First-principles data

Crystal	Symmetry	Case	Functional	Remark	Result
gaseous RuMe⁺	-	quintet, cation of: methylruthenium	ωB97X-D3(BJ)	a ground state's spin is unsure	Ru-C distance 2.021 Å
(010)-oriented β-Ga2O3 with a hydroxylated surface, 5.8 terminal and 5.8 bridge-bonded OH per nm²	-	reaction O-GaEt2* + H2O → O-GaEt(OH)* + C2H6 (co-reactant's ligand exchange; following O-H* + GaEt3 → O-GaEt2* + C2H6; the grafted Ga is bonded to one O and one OH of the surface), 1.37 nm² cell	ωB97M-V//r2SCAN+rVV10	r2SCAN+rVV10 missed its lab check on barriers; a higher saddle may lie on the way; a lower path may exist; the barrier may be largely the molecule's release from another site	activation barrier (from the adsorbed state) 1.56 eV; transition-state energy (relative to the separated reactants) 0.69 eV; reverse barrier (from the adsorbed products) 2.03 eV
HfSi2	Cmcm	hafnium atoms randomly occupying silicon lattice sites, 5.9 per 100 lattice sites, or 9% of the Si sites	DFT-PBEsol	many defects may have changed form on relaxing; a cell changed shape, which a film might not allow	shortest distance from Hf to the nearest Hf 2.71 Å; shortest distance from Hf to the nearest Si 2.50 Å; shortest distance from Si to the nearest Si 2.32 Å
the gas-phase oxidative addition CuCl + HCl → CuHCl2	-	-	r2SCAN-D4//ωB97X-D3(BJ)	the same calculation in ωB97M-V missed its lab check on activation energies	activation enthalpy at 298 K (from separated reactants, triplet path) 168.0 kJ/mol
dried amorphous SiO2, with strained, exposed Si and 1.4 free OH per nm²	-	reaction Ge2H6 → GeH3* + GeH3* (opening one of the surface's Si-O bonds), 1.45 nm² cell, gas at 10 Pa	transition-state theory on optB88-vdW//r2SCAN+rVV10	r2SCAN+rVV10 missed its lab check on sticking probabilities; one patch of a glass that a learned potential made; the slab has a lower form; with estimated vibrations	log10 of the rate constant of the reaction from the adsorbed state in s⁻¹ (250 °C) -0.9
a-In–Ga–Zn–O with cation ratio In:Ga:Zn = 1:3:6	-	Zn atom (neighbours O at 1.90, 1.97 and 1.98 Å; nearest metal Ga at 2.79 Å; 1.99 Å from the defect) at an O vacancy (charge +1; the missing O was bonded to 1 Ga and 3 Zn; nearest metals Ga at 1.6 Å, Zn at 2.0 Å, Zn at 2.0 Å, Zn at 2.6 Å and Zn at 3.5 Å)	HSE06 on r2SCAN geometries	a learned potential made the glass; this form is never the stable one in HSE06	net s spin on the atom (in its PAW sphere) 0.020 electrons; net p spin on the atom (in its PAW sphere) 0.033 electrons; net d spin on the atom (in its PAW sphere) 0.021 electrons
reaction Ru(cymene)(tmm)(g) + 14 O2(g) → Ru(s) + 14 CO2(g) + 10 H2(g)	-	cymene: p-cymene, tmm: trimethylenemethane	ωB97M(2) with measured sublimation enthalpies	the same calculation in ωB97M-V missed its lab check	reaction enthalpy at 298 K -57.23 eV
polar orthorhombic (Pca21) Hf0.5Zr0.5O2 with uncompensated vacancies on 3.12% of the O sites	-	(001) film at +2% biaxial strain, one quasi-random Hf16Zr16O62 cell, single domain, axis 1 the long one and 3 along the polarization as counted from fluorite	DFT (LDA)	not checked against measurements	elastic constant C11 332 GPa; elastic constant C22 365 GPa; elastic constant C33 303 GPa; elastic constant C23 109 GPa; elastic constant C13 98 GPa; elastic constant C12 118 GPa
interstitial O in amorphous InGaZnO4 of low density (4.75 g/cm³)	-	at a site where it rests at charge 0 as a peroxide ion, with O bonded to Ga at 1.94 Å, Zn at 2.21 Å, and O bonded to Ga at 2.05 Å, In at 2.21 Å	HSE06 (relaxed in HSE06)	a learned potential made the glass; not checked against measurements, and a related check on crystals missed; the RPA puts such levels lower in energy; one site in one model; includes a lasting rearrangement of the glass	transition level below conduction band (0/-2) 1.34 eV
the gas-phase dissociative ionization e⁻ + MnH → Mn + H⁺ + 2 e⁻	-	-	B2GP-PLYP-D3(BJ)//ωB97X-D3(BJ)	not checked against measurements; a ground state's spin is unsure	thermochemical threshold energy at 0 K 15.02 eV
Ti(N(CH3)2)2CpN adsorbed on N/Ti-terminated TiN(100)	-	-	rev-vdW-DF2	this method missed its lab check	formation energy (against Ti(s), CH4(g), NH3(g) and H2(g)) 6.05 eV
NNb	Fm-3m	in tension along [111], other stresses relaxed	DFT-r2SCAN	in r2SCAN the structure is unstable, or nearly so, even before it's strained	strain energy (at 60% tensile strain) 2126.9 meV/atom